{"compound": "WTaN", "space_group": "P31m, trigonal", "system": "C incorporated on the N sublattice (C(N)) (site 2 of 2), 1 in 9", "method": "r2SCAN", "lattice constant a [Å]": 5.212, "lattice constant c [Å]": 4.903, "mean distance from the doped site to its 6 nearest neighbours [Å]": 2.093, "change in volume per atom [%]": 0.285}
{"compound": "In4Ga4P3As5", "space_group": "Pm", "method": "r2SCAN", "lattice constant a [Å]": 9.751, "lattice constant b [Å]": 4.080, "lattice constant c [Å]": 9.845}